First-principles data

DFT (r2SCAN) run on MgHfPdAu (F-43m) finished: occupation n_5d per Hf atom = 3.2, DOS-weighted average of E − E_F over occupied Hf 5d states = -2.79 eV, occupation n_4d per Pd atom = 9.4, DOS-weighted average of E − E_F over occupied Pd 4d states = -3.49 eV, occupation n_5d per Au atom = 9.6, DOS-weighted average of E − E_F over occupied Au 5d states = -5.60 eV
DFT (r2SCAN) run on SrNi4Si6 (I-42m) finished: occupation n_3d per Ni atom = 8.9, DOS-weighted average of E − E_F over occupied Ni 3d states = -3.11 eV, occupation n_3p per Si atom = 2.9, DOS-weighted average of E − E_F over occupied Si 3p states = -4.15 eV